bare Ir(111) versus amorphous SiO2 with 4.1 OH per nm², initial uptake of bis(cyclopentadienyl)ruthenium with no inhibitor, precursor at 10 Pa / transition-state theory on r²SCAN+rVV10 (no better than guessing on published processes) (remark: this method missed its lab check on sticking probabilities; first steps on ideal surfaces, not a film's selectivity; one patch of a glass that a learned potential made; the slab has a lower form; this approach missed its lab check on selectivity; uptake on Ir(111) may be too high) / base-10 logarithm of the uptake rate on Ir(111) relative to SiO2 at 150 °C 18.2 / base-10 logarithm of the uptake rate on Ir(111) relative to SiO2 at 250 °C 14.6 / base-10 logarithm of the uptake rate on Ir(111) relative to SiO2 at 350 °C 12.2